At the r²SCAN level, Au8Zn3Ga2 (Cmmm) shows a bare Drude plasma energy of 6.98 eV, a lowest bare plasma energy over all polarisations of 6.75 eV, a negative of the ratio of the real to the imaginary part of the permittivity at 633 nm of 2.9, an absorptance averaged over the solar spectrum in the opaque limit of 16 %, a daylight transmission at 10 nm thickness of 35 % and a width of the hyperbolic region of 0.00 eV.

At the r2SCAN+rVV10 level, SrCaMgSbAs (Cmc21) shows a V_zz(Sr) of 1.97 ×10²¹ V/m², a η_Q(Sr) of 0.56, a magnitude of the Sr quadrupole coupling constant of 14.5 MHz, a highest zero-field quadrupole resonance frequency of the Sr nuclei of 2.35 MHz, a V_zz(Ca) of 1.58 ×10²¹ V/m² and a η_Q(Ca) of 0.57.